Calculated properties

According to HSE06, hcp lutetium (+1.5% uniaxial strain along [11-20]) (remark: without LO-TO splitting) has a highest Γ-point phonon frequency of 124 cm-1.
At the PBEsol level, NaCl-type lutetium bismuthide (remark: without LO-TO splitting) shows a highest Γ-point phonon frequency of 120 cm-1.
According to PBEsol, ordered Mg<sub>0.8</sub>Zn<sub>0.2</sub>Se<sub>0.2</sub>Te<sub>0.8</sub> in I-4m2 (remark: without LO-TO splitting) has a highest Γ-point phonon frequency of 297 cm-1.
At the r2SCAN level, BeMg<sub>3</sub>S<sub>2</sub>Se<sub>2</sub> in R3m (remark: without LO-TO splitting) shows a highest Γ-point phonon frequency of 582 cm-1.
According to SevenNet-l3i5 (machine-learned potential), Ru<sub>2</sub>NiPtSi<sub>2</sub> in P4/mmm (remark: without LO-TO splitting) has a highest Γ-point phonon frequency of 332 cm-1.
According to PBEsol, NbMoO<sub>5</sub> in Pmma (remark: without LO-TO splitting) has a highest Γ-point phonon frequency of 777 cm-1.
According to PET-OMat-S (machine-learned potential), Mo<sub>3</sub>MnGa<sub>2</sub>C<sub>2</sub> in P3m1 (remark: without LO-TO splitting) has a highest Γ-point phonon frequency of 592 cm-1.
According to MACE-MPA-0 (machine-learned potential), Ca<sub>2</sub>YSe<sub>3</sub> in P-3m1 (remark: without LO-TO splitting) has a highest Γ-point phonon frequency of 205 cm-1.
At the PBEsol level, FeMg<sub>6</sub>Ge<sub>2</sub> in P-62m (remark: without LO-TO splitting) shows a highest Γ-point phonon frequency of 287 cm-1.
According to PET-OMat-S (machine-learned potential), GdAu<sub>2</sub>Ge<sub>2</sub> in I4/mmm (remark: without LO-TO splitting) has a highest Γ-point phonon frequency of 256 cm-1.
According to r2SCAN, ordered AuIn<sub>0.5</sub>Ga<sub>0.5</sub>SeTe in C2 (remark: without LO-TO splitting) has a highest Γ-point phonon frequency of 234 cm-1.
According to r2SCAN+D3(BJ), CH<sub>6</sub>F<sub>6</sub>N<sub>3</sub>As in R-3m (remark: without LO-TO splitting) has a highest Γ-point phonon frequency of 3694 cm-1.